First-principles data

Formula, Space group, System, Functional, Remark, Result
HfZrO4, Cmmm, -1% biaxial strain in the (001) plane, SevenNet-l3i5 (machine-learned potential), -, volume 12.9 Å³ per atom
PdNiGe2, Pmn21, +2% [010] uniaxial strain, PBE, -, lattice constant a 3.452 Å; lattice constant b 5.790 Å; lattice constant c 6.121 Å; density 8.426 g/cm³; mean distance to the nearest neighbour 2.442 Å; shortest distance from Ni to its first shell of neighbours 2.442 Å
Ge11Sn, P3m1, -, SevenNet-0 (machine-learned potential), without LO-TO splitting, highest zone-center phonon frequency 205 cm⁻¹
MgAs2TiS6, R3, -, PBEsol, doubtful, lattice constant c 17.41 Å
LiCa4GaAs4, Cm, +1.6% [001] uniaxial strain, PBE, -, longest distance from As to its first shell of neighbours 3.110 Å; mean transverse strain -0.383 %
PtPdGeSi, Pmn21, -, MACE-MPA-0 (machine-learned potential), -, shear modulus (Hill average) 50.41 GPa; Young's modulus (Hill average) 135.4 GPa
BiSb3Te6, -, 2D slab, LDA, -, ionization potential 5.27 eV
RuCo5, Amm2, (100)-plane biaxial strain: +3%, PBEsol, -, longest distance from Co to its first shell of neighbours 2.666 Å; strain normal to the (100) plane -1.840 %
Ag2MnSiO4, P-3m1, -, PBE+U, -, net magnetic moment 0.40 μB per atom
SrCdCr4O8, Immm, -, r2SCAN, -, largest spin moment on one atom 2.890 μB
GeSnCl4, -, "2D slab, using the CdSnCl4 cell parameters", PBE, -, mean distance to the nearest neighbour 2.739 Å; height between the outermost atoms 3.050 Å; mean distance from the Ge site to its 6 nearest neighbours 2.718 Å
L10 NiPt, P4/mmm, -, PBEsol, -, volume 12.8 Å³ per atom